tetragonal SnTiHf₂Pb₄O₁₂ (I4mm)
functional: hybrid DFT (HSE06)
remark: doubtful: it includes the strain energy of another functional's geometry
mixing energy relative to Pb₂HfTiO₆ and Pb₂HfSnO₆ in the P4mm structure: 1.329 meV atom⁻¹